Crystal & Symmetry & Case & Method & Result \\
\hline
MnCu2SiSe4 & I-42m & with the lattice vectors of Cu2CdSiSe4 & LC-ωPBE & lowest optical phonon frequency at Γ (imaginary shown as negative) 62.76 1/cm \\
VBi2SbO8 & I-4 & - & r2SCAN & lowest optical phonon frequency at Γ (imaginary shown as negative) 60.07 1/cm; mean clamped-ion dielectric constant 5.899; static refractive index n(0) averaged over directions 2.429; ne − no -0.100 \\
B5Bi2As2Sb & R3m & +2% biaxial strain in the (0001) plane, other dimensions held & PBEsol & lowest optical phonon frequency at Γ (imaginary shown as negative) 49.57 1/cm \\
ZnNiNa2O4 & P2/m & ε_[100] = +2.4%, uniaxial & PET-MAD-S 1.6 (machine-learned potential) & lowest optical phonon frequency at Γ (imaginary shown as negative) 121.5 1/cm \\
WPd3S3Se2 & Cm & - & PBEsol & lowest optical phonon frequency at Γ (imaginary shown as negative) 47.30 1/cm \\
Zr2N2Te & P6_3/mmc & biaxially strained by +1% in the (0001) plane & PET-MAD-S 1.6 (machine-learned potential) & lowest optical phonon frequency at Γ (imaginary shown as negative) 62.80 1/cm \\
In3Zr & I4/mmm & (001)-plane biaxial strain: +2.4%, cell clamped out of plane & PET-MAD-S 1.6 (machine-learned potential) & lowest optical phonon frequency at Γ (imaginary shown as negative) 79.31 1/cm \\
AlB2N2P & I-4m2 & ε_[110] = -3%, uniaxial & r2SCAN & lowest optical phonon frequency at Γ (imaginary shown as negative) 286.6 1/cm; lattice thermal conductivity (κxx + κyy + κzz)/3 at 300 K 62.83 W m⁻¹ K⁻¹; lattice thermal conductivity κ⊥ (normal to c) at 300 K 70.18 W m⁻¹ K⁻¹; average κL at 300 K (isotopically pure) 64.85 W m⁻¹ K⁻¹ \\
ZnHgCd2Te4 & P3m1 & - & r2SCAN & lowest optical phonon frequency at Γ (imaginary shown as negative) 19.38 1/cm \\
Al2AsPSe6Te2 & P1 & - & PET-OMat-S (machine-learned potential) & lowest optical phonon frequency at Γ (imaginary shown as negative) 36.29 1/cm \\
ZrHf2S4Te2 & P3m1 & at a pressure of 2 GPa & r2SCAN+D3(BJ) & lowest optical phonon frequency at Γ (imaginary shown as negative) 24.08 1/cm \\
PdHfGe & F-43m & - & PBEsol & lowest optical phonon frequency at Γ (imaginary shown as negative) 171.7 1/cm; mean clamped-ion dielectric constant 18.52; lattice thermal conductivity (κxx + κyy + κzz)/3 at 300 K 17.89 W m⁻¹ K⁻¹; average κL at 300 K (isotopically pure) 18.41 W m⁻¹ K⁻¹; static refractive index n(0) averaged over directions 4.304; ne − no 0.000 \\
Ca4TeSeF4 & Cmmm & biaxially strained by +1% in the (001) plane & HSE06 & lowest optical phonon frequency at Γ (imaginary shown as negative) 62.86 1/cm \\
Li3N (trilithium nitride) & Pm-3m & ε_[001] = -1.5%, uniaxial & PBEsol & lowest optical phonon frequency at Γ (imaginary shown as negative) 247.6 1/cm \\
CrNb6 & C2/m & - & SevenNet-l3i5 (machine-learned potential) & lowest optical phonon frequency at Γ (imaginary shown as negative) 84.01 1/cm \\
Zn4ScCa & Pmmm & (001)-plane biaxial strain: +2%, cell clamped out of plane & PET-MAD-S 1.6 (machine-learned potential) & lowest optical phonon frequency at Γ (imaginary shown as negative) 83.11 1/cm \\
Sc2N & P-3m1 & - & SevenNet-l3i5 (machine-learned potential) & lowest optical phonon frequency at Γ (imaginary shown as negative) 156.6 1/cm \\
TaCsOBrCl3 & P1 & - & PBEsol & lowest optical phonon frequency at Γ (imaginary shown as negative) 38.02 1/cm; mean clamped-ion dielectric constant 3.484; static refractive index n(0) averaged over directions 1.867 \\
Ni2Nb & Cmcm & biaxially strained by -0.8% in the (001) plane & r2SCAN & lowest optical phonon frequency at Γ (imaginary shown as negative) 58.92 1/cm \\
ZnCaOTe & P6_3mc & - & SevenNet-0+D3(BJ) (machine-learned potential) & lowest optical phonon frequency at Γ (imaginary shown as negative) 43.66 1/cm \\
Ge3Si5 & R3m & +1.6% uniaxial strain along [0001] & HSE12s & lowest optical phonon frequency at Γ (imaginary shown as negative) 66.99 1/cm \\
CsGeO6I & P312 & - & PBE0+SOC & lowest optical phonon frequency at Γ (imaginary shown as negative) 51.26 1/cm \\
NiRu2W & P4/mmm & - & HSE06 & lowest optical phonon frequency at Γ (imaginary shown as negative) 103.8 1/cm \\
CdMgPt2Al & I-4m2 & - & PBEsol & lowest optical phonon frequency at Γ (imaginary shown as negative) 71.26 1/cm \\